Computed values

1. Nd₂MgSiO₆ in P2₁/c, No. 14: HSE06 (remark: 4f levels left out) theoretical band gap 5.33 eV
2. monoclinic GeO2 in P21/c: HSE06 theoretical band gap 4.15 eV [lab value: GeO2 (amorphous): optical gap = 5.63 eV]
3. calcium magnesium aluminum oxide (CaMgAl₄O₈) in P2₁/m, No. 11: HSE06 theoretical band gap 7.09 eV
4. intermetallic CoCuAl₂ in P4/mmm, No. 123: HSE06 theoretical band gap 0.00 eV